Simulation summary

## alpha-Al2O3 (space group R-3c), Cl on O's site next to Ge on Al's site, charge +1, spin 1/2, about C1 symmetry, nucleus: O with 3 Al at 1.86 to 1.97 Å and 1 Ge at 2.21 Å, 2.21 Å from the atom with the most spin
PBEsol on HSE06 geometries results
remark: this charge is never the stable one
isotropic ¹⁷O hyperfine coupling a: -29.4 MHz
axial ¹⁷O hyperfine coupling b (A∥ = a + 2b): -8.50 MHz
net spin on the atom (in its Voronoi cell): 0.054 electrons

## monoclinic HfO₂ (space group No. 14), tin-for-hafnium substitution paired with a scandium-for-hafnium substitution, charge 0, spin 1/2, about C1 symmetry, nucleus: O with 3 Hf at 2.03 to 2.16 Å, 2.78 Å from the atom with the most spin
PBEsol on HSE06 geometries results
isotropic ¹⁷O hyperfine coupling a: -4.54 MHz
axial ¹⁷O hyperfine coupling b (A∥ = a + 2b): -11.1 MHz
quadrupole coupling eQVzz/h of ¹⁷O: -1.17 MHz
net spin on the atom (in its Voronoi cell): 0.070 electrons

## monoclinic ZrO₂, tantalum-for-zirconium substitution paired with a gallium-for-zirconium substitution, charge -1, spin 1/2, about C1 symmetry, nucleus: O with 3 Zr at 2.14 to 2.25 Å and 1 Ta at 2.22 Å, 2.22 Å from the atom with the most spin
DD-PBE0 on HSE06 geometries results
isotropic ¹⁷O hyperfine coupling a: 3.00 MHz
axial ¹⁷O hyperfine coupling b (A∥ = a + 2b): -2.15 MHz
quadrupole coupling eQVzz/h of ¹⁷O: -1.52 MHz
net spin on the atom (in its Voronoi cell): 0.033 electrons